Si$_3$GeTe$_4$I$_4$ [No. 1], (010) plane strained biaxially by -2.25% by rVV10 => lowest optical phonon at the zone centre (negative if imaginary) 32.34 cm⁻¹
Sn$_2$Mg$_2$P$_3$As [No. 5], (001) plane strained biaxially by +2.25% by PET-MAD-S 1.6 (machine-learned potential) => lowest optical phonon at the zone centre (negative if imaginary) 84.60 cm⁻¹
CoW [No. 51], ε$_{biax}$ = +1.5% in the (001) plane, all other strains zero by PET-MAD-S 1.6 (machine-learned potential) => lowest optical phonon at the zone centre (negative if imaginary) 42.16 cm⁻¹
Hg$_4$BeSTe$_4$ [No. 44] by DFT (PBEsol) => lowest optical phonon at the zone centre (negative if imaginary) -149.9 cm⁻¹
GeBi2Te4 [R-3m], -1% uniaxial strain along [0001] by r2SCAN+rVV10 => lowest optical phonon at the zone centre (negative if imaginary) 28.27 cm⁻¹
BiSrBaI [No. 160] by optB88-vdW => lowest optical phonon at the zone centre (negative if imaginary) 50.15 cm⁻¹
Ti3Mn [Immm], at 4.5 GPa by r2SCAN meta-GGA => lowest optical phonon at the zone centre (negative if imaginary) 95.62 cm⁻¹
AlB2-type yttrium disilicide, [1$\bar{1}$00] axis strained uniaxially by +3.6% by SevenNet-0 (machine-learned potential) => lowest optical phonon at the zone centre (negative if imaginary) -44.85 cm⁻¹
Li2CaCd2Te4 [C2/m] by DFT (PBEsol) => lowest optical phonon at the zone centre (negative if imaginary) 12.14 cm⁻¹
CoFeVGe [No. 216] by SevenNet-l3i5 (machine-learned potential) => lowest optical phonon at the zone centre (negative if imaginary) 90.13 cm⁻¹
α-quartz GeO2 [P3121], -1.5% biaxial strain in the (0001) plane by DFT-LDA => lowest optical phonon at the zone centre (negative if imaginary) 130.4 cm⁻¹
TaN$_2$F$_4$ [No. 2], [001] axis strained uniaxially by +1.5% by rVV10 => lowest optical phonon at the zone centre (negative if imaginary) 25.40 cm⁻¹
AlBP$_2$ [No. 156] by r2SCAN meta-GGA => lowest optical phonon at the zone centre (negative if imaginary) 88.28 cm⁻¹
lithium magnesium borate [No. 2] by r2SCAN meta-GGA => lowest optical phonon at the zone centre (negative if imaginary) 176.8 cm⁻¹, mean electronic relative permittivity 2.602, long-wavelength refractive index (mean over directions) 1.613
YScIn2N4 [C2/m] by DFT (PBEsol) => lowest optical phonon at the zone centre (negative if imaginary) 118.5 cm⁻¹, mean electronic relative permittivity 9.064, long-wavelength refractive index (mean over directions) 3.011
Pt$_2$Zr$_2$Se$_7$Te [No. 156], [1$\bar{1}$00] axis strained uniaxially by +1% by rVV10 => lowest optical phonon at the zone centre (negative if imaginary) 19.89 cm⁻¹
OsBaAsO$_6$ [No. 149] by DFT (PBEsol) (remark: not the ground state; doubtful) => lowest optical phonon at the zone centre (negative if imaginary) 85.01 cm⁻¹
delafossite CuScO$_2$ [No. 166] by DFT-LDA => lowest optical phonon at the zone centre (negative if imaginary) 136.4 cm⁻¹
Zn$_2$Pt$_2$Rh$_2$NbTi [No. 21] by SevenNet-l3i5 (machine-learned potential) => lowest optical phonon at the zone centre (negative if imaginary) 60.37 cm⁻¹
AgCNS [No. 58], (001) plane strained biaxially by -1.5% by MACE-MPA-0 (machine-learned potential) => lowest optical phonon at the zone centre (negative if imaginary) 20.03 cm⁻¹
ZnCuV$_4$ [No. 123] by r2SCAN meta-GGA => lowest optical phonon at the zone centre (negative if imaginary) 83.06 cm⁻¹
SnGe$_3$Si$_6$ [No. 44], (100) plane strained biaxially by +1.5% by BEEF-vdW => lowest optical phonon at the zone centre (negative if imaginary) 50.40 cm⁻¹
dilanthanum trisulfide [No. 148] by DFT (PBEsol) => lowest optical phonon at the zone centre (negative if imaginary) 68.10 cm⁻¹, mean electronic relative permittivity 5.656, long-wavelength refractive index (mean over directions) 2.378, birefringence (extraordinary less ordinary index) -0.171; vs expt.: La2S3 (phase not stated): refractive index 2.85 (at 589 nm, only one index listed); La2S3 (γ, Th3P4-defect structure, I-43d): electronic permittivity 7
Al$_3$PtNb$_2$ [No. 65], ε$_{biax}$ = +2% in the (001) plane, all other strains zero by r2SCAN meta-GGA => lowest optical phonon at the zone centre (negative if imaginary) 57.50 cm⁻¹
In4As3Sb [R3m] by r2SCAN meta-GGA => lowest optical phonon at the zone centre (negative if imaginary) 31.58 cm⁻¹
ZrCdRb$_2$O$_4$ [No. 82] by DFT (PBEsol) => lowest optical phonon at the zone centre (negative if imaginary) 59.37 cm⁻¹, mean electronic relative permittivity 3.338, long-wavelength refractive index (mean over directions) 1.827, birefringence (extraordinary less ordinary index) -0.041
HgMgSe$_2$ [No. 115], ε$_{biax}$ = +3.6% in the (001) plane, all other strains zero by PET-OMat-S (machine-learned potential) => lowest optical phonon at the zone centre (negative if imaginary) 42.91 cm⁻¹
PbZn$_2$O$_4$ [No. 65] by MACE-MPA-0 (machine-learned potential) => lowest optical phonon at the zone centre (negative if imaginary) 41.72 cm⁻¹
NiHf$_6$Ge$_2$ [No. 189], [0001] axis strained uniaxially by -0.5% by DFT (PBEsol) => lowest optical phonon at the zone centre (negative if imaginary) 98.78 cm⁻¹
Ni$_2$ReTi$_3$ [No. 123], +3% strain along the [100] axis, no transverse cell relaxation by MACE-MPA-0 (machine-learned potential) => lowest optical phonon at the zone centre (negative if imaginary) 67.78 cm⁻¹
D022 NbAl3 [I4/mmm] by HSE06 hybrid DFT => lowest optical phonon at the zone centre (negative if imaginary) 177.9 cm⁻¹
LuTeCl [P4/nmm] by SevenNet-l3i5 (machine-learned potential) => lowest optical phonon at the zone centre (negative if imaginary) 30.23 cm⁻¹